First-principles data

Calculations on TaWC2 (space group R-3m) with PBE yield a density of states N(E) averaged over approximately EF ± 0.2 eV of 0.366 states/eV per atom and a mean magnitude of the group velocity on the Fermi surface of 7.592 10⁵ m/s.
Calculations on HfVS4 (space group P-3m1) with LDA (remark: doubtful) yield a density of states N(E) averaged over approximately EF ± 0.2 eV of 0.309 states/eV per atom and a spin polarisation in the vicinity of the Fermi level of 65.88 %.
Calculations on ZrNi4Pd (space group F-43m) with r2SCAN yield a density of states N(E) averaged over approximately EF ± 0.2 eV of 0.943 states/eV per atom.
Calculations on ordered Zr0.5Ti0.5Si (space group Pmmm) (at 4 gigapascals) with r2SCAN (remark: doubtful: the k-mesh, or the interpolation on it, may be too coarse) yield a density of states N(E) averaged over approximately EF ± 0.2 eV of 0.441 states/eV per atom and a mean magnitude of the group velocity on the Fermi surface of 5.394 10⁵ m/s.
With r2SCAN, we obtain for rutile WO2 a density of states N(E) averaged over approximately EF ± 0.2 eV of 0.232 states/eV per atom.
With PBEsol, we obtain for ordered BaHf0.5Zr0.5Te3 (space group P-3m1) a density of states N(E) averaged over approximately EF ± 0.2 eV of 0.380 states/eV per atom.
With r2SCAN+rVV10, we obtain for LiCdAuSn (space group F-43m) a density of states N(E) averaged over approximately EF ± 0.2 eV of 0.225 states/eV per atom and a mean magnitude of the group velocity on the Fermi surface of 10.90 10⁵ m/s.
Calculations on TaGeSi (space group P3212) with r2SCAN yield a density of states N(E) averaged over approximately EF ± 0.2 eV of 0.329 states/eV per atom.